wurtzite ZnS in P63mc, (11-20) surface, 3.8 Å film; HSE06@PBE; valence band maximum below the vacuum level 7.16 eV [expt.: ZnS (phase not stated): ionisation energy 7.5 eV (photothreshold)]
HfS3 in P21/m, sheet, 1 monolayer; PBE+D3(BJ); valence band maximum below the vacuum level 5.88 eV